| Formula | Symmetry | System | Functional | Remark | Result |
|---|---|---|---|---|---|
| triclinic K3ZnF6 | P-1 | +3% biaxial (001) strain at constant perpendicular cell length | DFT (PBEsol) | - | lowest zone-center optical phonon frequency (negative if imaginary) 39.55 1/cm |
| tetragonal AgFeI4 | I-4 | - | r2SCAN meta-GGA | not the ground state | maximum spin magnetic moment on a single atom 3.767 μ_B |
| trigonal KLiCdS2 | P3m1 | - | DFT (PBEsol) | - | mh* (harmonic average over directions) 0.640 m₀; Hill-averaged shear modulus GH 20.78 GPa; Hill-averaged Young's modulus 52.38 GPa; single-crystal elastic constant C11 67.95 GPa; single-crystal elastic constant C12 25.80 GPa |
| Rb2SrCaAs2 | P-4m2 | - | HSE06 hybrid DFT | - | theoretical energy band gap 1.73 eV |
| trigonal SrCa2O3 | P-3m1 | at a pressure of 6 GPa | AM05 | - | theoretical direct gap Eg,dir 3.597 eV |
| monoclinic Cu2In2TeS3 | C2 | - | BEEF-vdW | - | volume 24.5 Å3/atom |
| orthorhombic ZnSbP | I212121 | - | vdW-DF3-opt2 | doubtful: it includes the strain energy of another functional's geometry | E_form -0.02 eV atom⁻¹ |
| orthorhombic CrAu5 | Cmmm | -2.25% biaxial (001) strain at constant perpendicular cell length | HSE06 hybrid DFT | - | theoretical energy band gap 0.00 eV |